Simulation summary

| Crystal | Case | Functional | Remark | ¹⁷O quadrupolar coupling constant C_Q [MHz] |
|---|---|---|---|---|
| a-InGaZnO4 cooled at a rate of 270 × 10¹² K/s | O atom (bonded to 1 In, 2 Ga and 1 Zn at 1.85 to 2.17 Å), defect-free, melt-quenched sample 3 | r2SCAN with semicore states | such values missed their lab check; a learned potential made the glass | 1.97 |